Simulation summary

Q: What does PBE give for the sodium lithium niobium oxide NaLiNb₂O₆ (R3)?
A: The average volume per atom is 12 Å3/atom.

Task: estimate the LDA result for the hafnium tungsten nitride HfWN₂ (P6̄m2).
Answer: average volume per atom 11 Å3/atom